DFT results

HSE06 gives Cd₃SnPb₂As₃Sb₃ (space group Cm, #8) a volume of 33 A^3/atom. PBEsol gives NaCdInCl₆ (space group P312, #149) a K_0 of 22 GPa. SCAN predicts that LiAs₃O₈ (space group C2/m, #12) (remark: doubtful: it includes the strain energy of another functional's geometry) has a formation energy per atom of -1.4 eV per atom. LC-ωPBE predicts that KBi₂NbS₆ (space group C2/m, #12) has a calculated bandgap of 6.1 eV.